When free holes in cubic PtSrSi [#198] is calculated with r²SCAN + spin-orbit coupling (remark: The undoped crystal's own electrons and holes change the coefficient by 10 μV/K or more up to 10²¹ per cm³ at 300 K, up to 10²¹ at 600 K and up to 10²¹ at 900 K, and the second set's often at heavier doping and lower temperature too. Those values hang on the overlap, and on giving electrons and holes the same relaxation time. HSE06 gives these bands no gap), the Seebeck coefficient α for a doping density of 1e+18/cm³ at 300 K is 7 μV/K, the Seebeck coefficient α for a doping density of 1e+19/cm³ at 300 K is 7 μV/K, the Seebeck coefficient α for a doping density of 1e+20/cm³ at 300 K is 7 μV/K and the Seebeck coefficient α for a doping density of 1e+21/cm³ at 300 K is 7 μV/K. We ran HSE06 on free holes in monoclinic terbium oxyhydroxide and found that its Seebeck coefficient α for a doping density of 1e+18/cm³ at 300 K is 593 μV/K, its Seebeck coefficient α for a doping density of 1e+19/cm³ at 300 K is 395 μV/K, its Seebeck coefficient α for a doping density of 1e+20/cm³ at 300 K is 206 μV/K and its Seebeck coefficient α for a doping density of 1e+21/cm³ at 300 K is 58 μV/K. We ran HSE06 + spin-orbit coupling on free holes in monoclinic Ga<sub>2</sub>Cu<sub>2</sub>Te<sub>3</sub>Se [#5] and found that its Seebeck coefficient α for a doping density of 1e+18/cm³ at 300 K is 440 μV/K, its Seebeck coefficient α for a doping density of 1e+19/cm³ at 300 K is 251 μV/K, its Seebeck coefficient α for a doping density of 1e+20/cm³ at 300 K is 97 μV/K and its Seebeck coefficient α for a doping density of 1e+21/cm³ at 300 K is 34 μV/K. We ran HSE06 + spin-orbit coupling on free holes in spinel Sc<sub>2</sub>CdS<sub>4</sub> and found that its Seebeck coefficient α for a doping density of 1e+18/cm³ at 300 K is 553 μV/K, its Seebeck coefficient α for a doping density of 1e+19/cm³ at 300 K is 357 μV/K, its Seebeck coefficient α for a doping density of 1e+20/cm³ at 300 K is 179 μV/K and its Seebeck coefficient α for a doping density of 1e+21/cm³ at 300 K is 63 μV/K. When conduction-band electrons in trigonal barium zinc tantalate [#164] is calculated with HSE06 + spin-orbit coupling, the Seebeck coefficient α for a doping density of 1e+18/cm³ at 300 K is -478 μV/K, the Seebeck coefficient α for a doping density of 1e+19/cm³ at 300 K is -284 μV/K, the Seebeck coefficient α for a doping density of 1e+20/cm³ at 300 K is -124 μV/K and the Seebeck coefficient α for a doping density of 1e+21/cm³ at 300 K is -72 μV/K. When electrons in CaPdF6 [R-3] is calculated with r²SCAN + spin-orbit coupling (remark: The electrons are so heavy that they may hop rather than move in bands, which the calculation assumes), the Seebeck coefficient α for a doping density of 1e+18/cm³ at 300 K is -816 μV/K, the Seebeck coefficient α for a doping density of 1e+19/cm³ at 300 K is -618 μV/K, the Seebeck coefficient α for a doping density of 1e+20/cm³ at 300 K is -420 μV/K and the Seebeck coefficient α for a doping density of 1e+21/cm³ at 300 K is -226 μV/K. We ran r²SCAN + spin-orbit coupling on conduction-band electrons in NaCl-type lanthanum bismuthide (remark: The undoped crystal's own electrons and holes change the coefficient by 10 μV/K or more up to 10²⁰ per cm³ at 300 K, up to 10²¹ at 600 K and up to 10²¹ at 900 K, and the second set's often at heavier doping and lower temperature too. Those values hang on the overlap, and on giving electrons and holes the same relaxation time. r2SCAN can close a real gap. HSE06 gives these bands no gap) and found that its Seebeck coefficient α for a doping density of 1e+18/cm³ at 300 K is -11 μV/K, its Seebeck coefficient α for a doping density of 1e+19/cm³ at 300 K is -11 μV/K, its Seebeck coefficient α for a doping density of 1e+20/cm³ at 300 K is -12 μV/K and its Seebeck coefficient α for a doping density of 1e+21/cm³ at 300 K is -17 μV/K. We ran HSE06 + spin-orbit coupling on free holes in hexagonal Ba<sub>3</sub>BO<sub>3</sub>P [#194] and found that its Seebeck coefficient α for a doping density of 1e+18/cm³ at 300 K is 643 μV/K, its Seebeck coefficient α for a doping density of 1e+19/cm³ at 300 K is 444 μV/K, its Seebeck coefficient α for a doping density of 1e+20/cm³ at 300 K is 246 μV/K and its Seebeck coefficient α for a doping density of 1e+21/cm³ at 300 K is 55 μV/K. When conduction-band electrons in monoclinic Sr<sub>5</sub>BaO<sub>6</sub> [#12] is calculated with r²SCAN + spin-orbit coupling, the Seebeck coefficient α for a doping density of 1e+18/cm³ at 300 K is -517 μV/K, the Seebeck coefficient α for a doping density of 1e+19/cm³ at 300 K is -321 μV/K, the Seebeck coefficient α for a doping density of 1e+20/cm³ at 300 K is -142 μV/K and the Seebeck coefficient α for a doping density of 1e+21/cm³ at 300 K is -37 μV/K. When conduction-band electrons in chalcopyrite BeGeAs<sub>2</sub> is calculated with HSE06 + spin-orbit coupling, the Seebeck coefficient α for a doping density of 1e+18/cm³ at 300 K is -418 μV/K, the Seebeck coefficient α for a doping density of 1e+19/cm³ at 300 K is -228 μV/K, the Seebeck coefficient α for a doping density of 1e+20/cm³ at 300 K is -87 μV/K and the Seebeck coefficient α for a doping density of 1e+21/cm³ at 300 K is -45 μV/K. When conduction-band electrons in monoclinic GaBa<sub>2</sub>SbO [#11] is calculated with r²SCAN + spin-orbit coupling (remark: The undoped crystal's own electrons and holes change the coefficient by 10 μV/K or more up to 10¹⁸ per cm³ at 600 K and up to 10¹⁹ at 900 K, and the second set's often at heavier doping and lower temperature too. Those values hang on the gap, and on giving electrons and holes the same relaxation time. r2SCAN usually makes a gap too narrow. HSE06 gives these bands a gap of 0.51 eV), the Seebeck coefficient α for a doping density of 1e+18/cm³ at 300 K is -339 μV/K, the Seebeck coefficient α for a doping density of 1e+19/cm³ at 300 K is -160 μV/K, the Seebeck coefficient α for a doping density of 1e+20/cm³ at 300 K is -57 μV/K and the Seebeck coefficient α for a doping density of 1e+21/cm³ at 300 K is -53 μV/K. When free holes in hexagonal thallium(I) arsenate [#173] is calculated with r²SCAN + spin-orbit coupling, the Seebeck coefficient α for a doping density of 1e+18/cm³ at 300 K is 652 μV/K, the Seebeck coefficient α for a doping density of 1e+19/cm³ at 300 K is 454 μV/K, the Seebeck coefficient α for a doping density of 1e+20/cm³ at 300 K is 256 μV/K and the Seebeck coefficient α for a doping density of 1e+21/cm³ at 300 K is 76 μV/K.